{"formula": "barium gold tin selenide BaAu₂SnSe₄", "sg": "C222₁", "xc": "DFT (r2SCAN)", "ρ [g/cc]": 6.87, "decomposition energy (negative if stable) [meV atom⁻¹]": -32, "cohesion energy [eV per atom]": 3.63}
{"formula": "Th₃As₅S", "sg": "P2₁/c", "case": "(30-2)-oriented surface", "xc": "DFT (r2SCAN)", "remark": "on (30−2), O next to Th, H to As", "dissociative chemisorption energy of H₂O with fragments on neighbouring sites at the r²SCAN level [eV]": -1.88}
{"formula": "lanthanum scandium sulfide LaScS₃", "sg": "Pnma", "xc": "DFT (r2SCAN)", "enthalpy of formation [eV per atom]": -2.40}
{"formula": "orthorhombic CaZrO₃", "sg": "Pnma", "xc": "G0W0 from r²SCAN (with r²SCAN's spin-orbit coupling added)", "theoretical lowest direct energy gap at the G0W0 level including spin–orbit interaction [eV]": 6.28, "theoretical E_g,dir − E_g (G0W0+SOC) [eV]": 0.00}
{"formula": "molybdenum silicide Mo₅Si", "sg": "P4₂/mmc", "case": "NM calculation", "xc": "DFT (r2SCAN)", "ρ [g/cc]": 9.34, "cohesion energy [eV per atom]": 5.61, "electronic DOS g(E_F) [per eV per atom]": 0.626}
{"formula": "scandium telluride Sc₂Te₃", "sg": "R-3m", "case": "temperature: 1200", "xc": "PET-MAD corrected by r²SCAN, by classical dynamics", "average coefficient of linear thermal expansion between 300 K and 1200 K from MD simulations using a DFT-corrected machine-learning potential [10⁻⁶/K]": 18.2}
{"formula": "bismuth iron oxide BiFeO₃", "sg": "Pcca", "case": "(012)-oriented surface", "xc": "r²SCAN+U", "E_vac − E_VBM [eV]": 5.15}
{"formula": "LiTi₃CN₃", "sg": "Pm-3m", "xc": "DFT (r2SCAN)", "enthalpy of formation [eV per atom]": -1.38}
{"formula": "GeAs", "sg": "P6₃/mmc", "xc": "DFT (r2SCAN)", "enthalpy of formation [eV per atom]": -0.04}
{"formula": "Ta₄CN₃", "sg": "P6₃/mmc", "case": "(10-10)-oriented surface", "xc": "DFT (r2SCAN)", "specific surface energy [J/m^2]": 2.92}
{"formula": "3C-SiC", "sg": "F-43m", "xc": "DFT (r2SCAN)", "ρ [g/cc]": 3.22, "decomposition energy (negative if stable) [meV atom⁻¹]": -294, "cohesion energy [eV per atom]": 6.44, "experiment": "density = 3.17 g/cm³ (β, fcc), cohesive energy = 1227 kJ/mol (β, 0 K, from formation enthalpies)"}
{"formula": "lithium zinc sulfide Li₂Zn₂S₃", "sg": "P4₂/nmc", "xc": "hybrid DFT (HSE06)", "theoretical electronic band gap [eV]": 3.63}